Q: What does PBEsol give for ZrB2C (R-3m)?
A: The elastic constant C33 is 365.1 GPa, the elastic constant C44 is 60.76 GPa, the Poisson's ratio (Hill average) is 0.268, the longitudinal speed of sound in a polycrystal is 8.441 km/s, the transverse speed of sound in a polycrystal is 4.755 km/s and the elastic Debye temperature is 734.7 K.